Computed values

* hexagonal LuBr₃ (space group P6₃/mmc): r2SCAN+rVV10 volume 37 Å³ per atom
* monoclinic ordered Cs₀.₂Na₀.₂Li₀.₆Cl (space group Pm): r2SCAN net moment 0.0 μB per atom